At the DFT (PBEsol) level, CoS2 [Pa-3] (no spin) (remark: doubtful) shows a mean density of states in a window of roughly ±0.4 eV centred on E_F of 0.755 states/eV per atom. According to optB88-vdW, Co₄NiSi₁₀ [C2/m] (ε = +1.6% along [001], all other strain components zero) has a mean density of states in a window of roughly ±0.4 eV centred on E_F of 0.299 states/eV per atom. According to DFT-LDA, NbW2MoS8 [P-6m2] (remark: doubtful) has a mean density of states in a window of roughly ±0.4 eV centred on E_F of 0.188 states/eV per atom. According to DFT-LDA, Cu₂SSe [P3m1] (biaxially strained by -1.5% in the (0001) plane) has a mean density of states in a window of roughly ±0.4 eV centred on E_F of 0.298 states/eV per atom, a total energy per atom referenced to zero strain of 5.005 meV atom⁻¹ and a mean biaxial stress (tension positive) of -2.996 GPa.